Simulation summary

COOH* → COH* + O* on Ru(10-11) by RPBE//rev-vdW-DF2 => activation barrier from the adsorbed reactant 0.72 eV